Simulation summary

BEEF-vdW on rescaled rev-vdW-DF2 geometries predicts that Rh substituting for one Ti atom 4.2 Å below the (100) surface of TiN (remark: the same calculation in rev-vdW-DF2 missed its lab check on pure metals) has a substitution energy (Rh taken from solid Rh, Ti returned to solid Ti) of 5.55 eV.
BEEF-vdW on rescaled rev-vdW-DF2 geometries predicts that Pd-substituted W(110) (one host atom replaced in the top layer) (remark: the same calculation in rev-vdW-DF2 missed its lab check on pure metals) has a substitution energy (Pd taken from solid Pd, W returned to solid W) of -0.30 eV and a segregation energy (from the like site 4.4 Å deep, negative if this site is favored) of -1.64 eV.
PBEsol on r²SCAN geometries predicts that In on Ta's site in amorphous Cu50Ta50 (mean over sites) (remark: not checked against measurements; a learned potential made the glass; only 2 sites gave a value) has a substitution energy (against bulk In and bulk Ta) of 0.46 eV.
r2SCAN meta-GGA predicts that In on Zr's site in amorphous Zr41Si11N48 (mean over sites) (remark: not checked against measurements; a learned potential made the glass) has a substitution energy (against bulk In and bulk Zr) of 4.04 eV.
BEEF-vdW on rescaled rev-vdW-DF2 geometries gives H in place of one Si atom 5.6 Å below the Si-terminated ZrSi2(021) surface (axes c < a < b, H sits at the side of the vacancy, whose formation is included) (remark: the same calculation in rev-vdW-DF2 missed its lab check on pure metals) a substitution energy (H taken from gaseous ½ H2, Si returned to solid Si) of 1.71 eV.
r²SCAN+rVV10 on rescaled rev-vdW-DF2 geometries gives Si-terminated TaSi₂(101̄2) with one Si atom in the surface plane replaced by Sc (remark: the same calculation in rev-vdW-DF2 missed its lab check on pure metals) a substitution energy (Sc taken from solid Sc, Si returned to solid Si) of 0.52 eV and a segregation energy (from the like site 4.2 Å deep, negative if this site is favored) of -0.87 eV.
r²SCAN+rVV10 on rescaled rev-vdW-DF2 geometries gives a single Nb-for-Ni substitution 0.2 Å under the mixed Al–Ni termination of NiAl(110) (remark: the same calculation in rev-vdW-DF2 missed its lab check on pure metals) a substitution energy (Nb taken from solid Nb, Ni returned to ferromagnetic solid Ni) of 1.71 eV and a segregation energy (from the like site 4.2 Å deep, negative if this site is favored) of -0.77 eV.
r²SCAN+rVV10 on rescaled rev-vdW-DF2 geometries gives Zn in place of one Mo atom 2.3 Å below the Mo/Si-terminated tetragonal MoSi2(110) surface (remark: the same calculation in rev-vdW-DF2 missed its lab check on pure metals) a substitution energy (Zn taken from solid Zn, Mo returned to solid Mo) of 3.73 eV and a segregation energy (from the like site 4.6 Å deep, negative if this site is favored) of -0.29 eV.
BEEF-vdW on rescaled rev-vdW-DF2 geometries predicts that one Ir atom filling a single Ni vacancy 0.7 Å beneath the Si-terminated (111) facet of NiSi₂ (remark: the same calculation in rev-vdW-DF2 missed its lab check on pure metals) has a substitution energy (Ir taken from solid Ir, Ni returned to ferromagnetic solid Ni) of -0.46 eV and a segregation energy (from the like site 3.8 Å deep, negative if this site is favored) of 0.19 eV.
BEEF-vdW on rescaled rev-vdW-DF2 geometries gives Al/Ru-terminated RuAl(110) with one outermost Al atom replaced by Ta (remark: the same calculation in rev-vdW-DF2 missed its lab check on pure metals) a substitution energy (Ta taken from solid Ta, Al returned to solid Al) of 0.08 eV and a segregation energy (from the like site 4.2 Å deep, negative if this site is favored) of 0.48 eV.
RPBE on rescaled rev-vdW-DF2 geometries gives Ta in place of one Ti atom in the top plane of the Si/Ti-terminated C54-TiSi2(131) surface (axes a < b < c) (remark: the same calculation in rev-vdW-DF2 missed its lab check on pure metals) a substitution energy (Ta taken from solid Ta, Ti returned to solid Ti) of 0.78 eV and a segregation energy (from the like site 4.6 Å deep, negative if this site is favored) of 0.63 eV.
r²SCAN+rVV10 on rescaled rev-vdW-DF2 geometries predicts that Nb substituting for one Rh atom 2.2 Å beneath the stepped Rh(211) surface (remark: the same calculation in rev-vdW-DF2 missed its lab check on pure metals; the slab may have a lower magnetic state) has a substitution energy (Nb taken from solid Nb, Rh returned to solid Rh) of -2.27 eV and a segregation energy (from the like site 4.5 Å deep, negative if this site is favored) of -0.51 eV.
RPBE on rescaled rev-vdW-DF2 geometries predicts that the Al-terminated Al₃Ti(110) surface with one Al atom at 5.4 Å depth replaced by Ir (remark: the same calculation in rev-vdW-DF2 missed its lab check on pure metals) has a substitution energy (Ir taken from solid Ir, Al returned to solid Al) of -0.48 eV.
PBEsol on r²SCAN geometries predicts that Ta-site Ga in amorphous TaB₂ (averaged over sites) (remark: not checked against measurements; a learned potential made the glass) has a substitution energy (against bulk Ga and bulk Ta) of 2.81 eV.
RPBE on r²SCAN geometries gives La on Ru's site in amorphous Ru46W28N26 (mean over sites) (remark: not checked against measurements; a learned potential made the glass; only 2 sites gave a value) a substitution energy (against bulk La and bulk Ru) of 0.15 eV.
r²SCAN+rVV10 on rescaled rev-vdW-DF2 geometries gives I substituting for one Ru atom at a depth of 2.3 Å in Ru(101̄1) (remark: the same calculation in rev-vdW-DF2 missed its lab check on pure metals) a substitution energy (I taken from gaseous HI minus ½ H2, Ru returned to solid Ru) of 4.08 eV and a segregation energy (from the like site 4.4 Å deep, negative if this site is favored) of 0.28 eV.
r²SCAN+rVV10 on rescaled rev-vdW-DF2 geometries predicts that Sc in place of one Ta atom 3.3 Å below the N-terminated ε-TaN(10-11) surface (remark: the same calculation in rev-vdW-DF2 missed its lab check on pure metals) has a substitution energy (Sc taken from solid Sc, Ta returned to solid Ta) of -0.40 eV.
RPBE on rescaled rev-vdW-DF2 geometries gives Nb in place of one Si atom 0.6 Å below the Ni-terminated δ-Ni2Si(100) surface (axes b < a < c) (remark: the same calculation in rev-vdW-DF2 missed its lab check on pure metals; the clean slab may be magnetic) a substitution energy (Nb taken from solid Nb, Si returned to solid Si) of 1.75 eV.
PBEsol on r²SCAN geometries predicts that W-site Sn in amorphous W₅₀Si₂₀N₃₀ (averaged over sites) (remark: not checked against measurements; a learned potential made the glass; the glass settled further at some sites) has a substitution energy (against bulk Sn and bulk W) of 2.11 eV.
BEEF-vdW on rescaled rev-vdW-DF2 geometries gives Sn in place of one Si atom 2.6 Å below the Si/Ti-terminated Ti5Si3(0001) surface (remark: the same calculation in rev-vdW-DF2 missed its lab check on pure metals) a substitution energy (Sn taken from solid α-Sn, Si returned to solid Si) of 1.65 eV and a segregation energy (from the like site 5.1 Å deep, negative if this site is favored) of -0.04 eV.
RPBE on r²SCAN geometries gives Ti-site Be in amorphous TiN (averaged over sites) (remark: not checked against measurements; a learned potential made the glass) a substitution energy (against bulk Be and bulk Ti) of 1.50 eV.
BEEF-vdW on rescaled rev-vdW-DF2 geometries predicts that Ir in place of one Si atom 4.2 Å below the Si-terminated MnP-type RhSi(011) surface (axes b < a < c) (remark: the same calculation in rev-vdW-DF2 missed its lab check on pure metals) has a substitution energy (Ir taken from solid Ir, Si returned to solid Si) of 3.55 eV.
r2SCAN meta-GGA gives W-site K in amorphous W₃₉Si₂₃N₃₈ (averaged over sites) (remark: not checked against measurements; a learned potential made the glass) a substitution energy (against bulk K and bulk W) of 2.51 eV.
RPBE on r²SCAN geometries gives W-site Ag in amorphous W₅₀Si₂₀N₃₀ (averaged over sites) (remark: not checked against measurements; a learned potential made the glass; the glass settled further at some sites) a substitution energy (against bulk Ag and bulk W) of 1.96 eV.